First-principles data

With r²SCAN, we obtain for anatase TiO2 (I41/amd) (+1% uniaxial strain along [110]) an E_strain of 0.614 meV per atom and a uniaxial tensile stress (negative in compression) of 1.814 GPa.
With PET-MAD-S 1.6 (machine-learned potential), we obtain for La4N2S3 (#15) ([010] axis strained uniaxially by +3%) an E_strain of 6.006 meV per atom and a uniaxial tensile stress (negative in compression) of 2.632 GPa.
Calculations on ceria (CeO2) (#225) (+1% equibiaxial strain in (111)) with optPBE-vdW yield an E_strain of 1.550 meV per atom and an average in-plane stress (σ_xx + σ_yy)/2 (tensile > 0) of 2.024 GPa.
Calculations on cubic KTaO3 (uniaxial ε_[001] = +2.4%, ε_⊥ = 0) with vdW-DF-C09 yield an E_strain of 9.607 meV per atom and a uniaxial tensile stress (negative in compression) of 9.755 GPa.